First-principles data

C₁₁H₉O₁₀ (P3̄), gap: G0W0, wavelength: 589, thickness: 500
functional: DFT-r2SCAN
computed Kane energy EP of the lowest direct interband transition: 0.00 eV